Simulation summary

Crystal, System, Functional, Remark, Ir-C distance in the transition state (breaking bond) [Å], Magnitude of the transition state's imaginary frequency (rigid slab) [cm-1], Net Bader charge on the adsorbate in the transition state [e], Zero-point correction to the forward barrier [eV]
reaction Ir(C2H4)2(Cp)* → Ir(C2H4)2* + (Cp)* on Ir(111) precovered with 5.0 O per nm², 1.61 nm² cell, rev-vdW-DF2, the saddle is mainly another motion than the bond's breaking, 2.16, 39, 0.28, -0.09